Computed values

[transition-state theory on CCSD(T)//PBE0-D3(BJ)] gas-phase reaction Ga(OtBu) → Ga(OH) + Me2C=CH2 (remark: not checked against measurements): log10 of the high-pressure rate constant in s⁻¹ (200 °C) = -15.6, log10 of the high-pressure rate constant in s⁻¹ (300 °C) = -10.5, log10 of the high-pressure rate constant in s⁻¹ (400 °C) = -6.9
[harmonic transition-state theory on RPBE//rev-vdW-DF2] reaction cyclo[CH2CH2CH2CH2CH2CH2]* → cyclo[CH2CH2CH2CH2CH2CH]* + H* on Si-terminated TiSi(210) (axes b < c < a) (remark: the reactant is unbound in this method, so this means little): log10 of the forward rate constant in s⁻¹ (200 °C) = -1.2, log10 of the forward rate constant in s⁻¹ (300 °C) = 1.2, log10 of the forward rate constant in s⁻¹ (400 °C) = 2.9
[a collision-limit estimate on PBE0-D3(BJ) with Lindemann falloff] gas-phase reaction AlHBr2 → AlBr2 + H (remark: not checked against measurements): log10 of an upper bound on the rate constant in s⁻¹ (300 °C, in 100 Pa of N2) = -16.6
[r²SCAN+rVV10] bare Si(100) in the p(2×2) buckled-dimer reconstruction, surface Si atom (bonded to 3 Si, and to N of the adsorbate; 0.3 Å below the adsorbate-free surface's top heavy atom; one of 2 alike) beside reacted N2H4 (split into 2 × NH2 (on Si)), areal coverage of 0.85 per square nanometer (remark: other products may be lower): shortest bond length Si-Si = 2.36 Å, longest bond length Si-Si = 2.41 Å, bond length Si-N (to the adsorbate) = 1.73 Å
[rev-vdW-DF2] SiH3SiH2 on a C54 TiSi2(131) surface terminated by both Si and Ti atoms (indexed with a < b < c) (remark: an adsorbate has partly split): net Bader charge on the adsorbate = -0.81 e, work function change on adsorption (one adsorbate per 1.11 nm²) = 0.15 eV, highest harmonic wavenumber of the adsorbate = 2124 cm-1
[r²SCAN+rVV10//rev-vdW-DF2] solid Ga(MeCN)Cl3, molecular crystal, space group P21/c (remark: the same calculation in rev-vdW-DF2 missed its lab check on differences between like compounds; melting and decomposition are ignored): log10 of the vapor pressure in Pa (25 °C) = -4.9, log10 of the vapor pressure in Pa (125 °C) = 0.1, log10 of the vapor pressure in Pa (175 °C) = 1.7, log10 of the vapor pressure in Pa (225 °C) = 3.0, sublimation temperature at a vapor pressure of 1 Torr = 462 K
[PBE0-D3(BJ)//ωB97X-D3(BJ)] gas-phase dissociation NiCl2(NCMe) → NiCl2 + MeCN, NCMe: acetonitrile (remark: not checked against measurements): bond dissociation energy at 0 K = 0.93 eV
[LC-ωPBE-D3(BJ)/SMD//B3LYP-D4 with no outer waters] aqueous conversion of [Zn(NH3)2(H2O)4]²⁺ (octahedral, singlet) to [Zn(NH3)2(H2O)3]²⁺ (trigonal bipyramidal, singlet), H₂O(l) used to balance the equation (remark: not checked against measurements): standard Gibbs energy change at 25 °C = -13.8 kJ/mol